[r2SCAN+SOC] fcc iron [Fm-3m, No. 225]: magnetic moment = 2.83 μB/atom [lab value: Fe (fcc, Fm-3m): saturation moment per atom = 2.5 μB (film, metastable fcc, epitaxial, high-spin, lattice constant 3.65 A)]